Simulation summary

HSE predicts that ordered Ba2Hf0.5Zr0.5PbO6 (space group I4/mmm, no. 139) (remark: doubtful: it includes the strain energy of another functional's geometry) has an enthalpy of mixing ΔH_mix from the P4/mmm end members Ba2ZrPbO6 and Ba2HfPbO6 of -0.215 meV per atom.